Simulation summary

compound; symmetry; theory; remark; energy of mixing from PbSn2HgSe4 and PbSn2ZnSe4 in the P2/m structure [meV/atom]
monoclinic Pb₂Sn₄ZnHgSe₈; C2/m, monoclinic; DFT-HSE06; doubtful: it includes the strain energy of another functional's geometry; 1.637